Li<sub>2</sub>TaNbS<sub>6</sub> (R3, #146) by GW (G0W0 from PBEsol) => theoretical smallest direct gap 1.566 eV
GeTiO4 (Cmmm) by PBE0 => theoretical smallest direct gap 3.394 eV
BaSrZr2O6 (R3m) by PBEsol => theoretical smallest direct gap 3.300 eV
In<sub>2</sub>GaAlN<sub>4</sub> (Pm, #6), +2% uniaxial strain along [010] by GW (G0W0 from PBE) => theoretical smallest direct gap 1.307 eV